Computed values

At the harmonic transition-state theory on RPBE//rev-vdW-DF2 level, the surface reaction MoO2Cl2_ads → MoO2Cl_ads + Cl_ads on Mo(110) with 10.7 × 10¹⁴ cm⁻² of preadsorbed NH (1.12 nm² surface supercell) (remark: the layer rearranges into a higher form than its reference, and a lower one may exist; only an estimate, as no saddle converged; may be too fast, as any rise to the separated fragments isn't counted) shows a log10 of the rate constant of the forward reaction in s⁻¹ at 200 °C of 6.0, a log10 of the rate constant of the forward reaction in s⁻¹ at 300 °C of 7.3, a log10 of the rate constant of the forward reaction in s⁻¹ at 400 °C of 8.2 and a log₁₀ of the reaction probability per gas-surface collision at 300 °C, without blocking by the layer of -7.8.

At the harmonic transition-state theory on rev-vdW-DF2 level, bond scission in adsorbed AlH(N(CH3)3) yielding the adsorbates AlH and N(CH3)3 on the Ru(0001) facet (remark: this method missed its lab check on barriers) shows a log10 of the rate constant of the forward reaction in s⁻¹ at 200 °C of 0.8, a log10 of the rate constant of the forward reaction in s⁻¹ at 300 °C of 3.0, a log10 of the rate constant of the forward reaction in s⁻¹ at 400 °C of 4.6 and a log10 of the backward rate constant in site⁻¹ s⁻¹ at 300 °C and unit coverages of 6.9.

At the harmonic transition-state theory on RPBE//rev-vdW-DF2 level, the reaction CH2C(O)O* → CHC(O)O* + H* on Rh(211) shows a log10 of the rate constant of the forward reaction in s⁻¹ at 200 °C of 4.9, a log10 of the rate constant of the forward reaction in s⁻¹ at 300 °C of 6.3, a log10 of the rate constant of the forward reaction in s⁻¹ at 400 °C of 7.4 and a log10 of the backward rate constant in site⁻¹ s⁻¹ at 300 °C and unit coverages of 6.8.